Simulation summary

According to vdW-DF2, CO on unpassivated, bare Ru(0001) (adsorbed as the whole molecule, 0.99 per square nanometre) has a shortest adsorbate–surface C–Ru distance of 1.92 Å.